Calculated properties

According to DD-r²SCANH with spin-orbit coupling, tetragonal YLF has an excess of the least direct gap over the band gap by DD-r2SCANH of 0.00 eV.